DFT results

formula & symmetry & system & theory & remark & a$_{iso}$(²⁷Al) [MHz] & ²⁷Al anisotropic hyperfine constant b (A∥ = a + 2b) [MHz] \\
\hline
alpha-Al2O3 & R-3c & Y on Al's site next to Zr on Al's site, charge -1, spin 1, about C1 symmetry, nucleus: Al with 6 O at 1.74 to 2.04 Å, 3.31 Å from the atom with the most spin & r²SCAN on HSE06 geometries & the isotropic part lacks core polarization & 14.3 & 0.80 \\
wurtzite AlN & P63mc & Hf on Al's site next to Ti on Al's site, charge -1, spin 3/2, about C1 symmetry, nucleus: Al with 4 N at 1.85 to 1.92 Å, 2.93 Å from the atom with the most spin & PBEsol on HSE06 geometries & the ground state is unsure; the isotropic part lacks core polarization & 5.71 & 2.31 \\
baddeleyite (zirconium(IV) oxide) & - & aluminum-for-zirconium substitution next to an aluminum-for-zirconium substitution ($\mathrm{Al_{Zr}}$–$\mathrm{Al_{Zr}}$), charge -1, spin 1/2, about C1 symmetry, nucleus: Al with 6 O at 1.88 to 2.01 Å, part of the defect, 1.92 Å from the atom with the most spin & DD-PBE0 on HSE06 geometries & this charge is never the stable one; the isotropic part lacks core polarization & -20.5 & 1.05 \\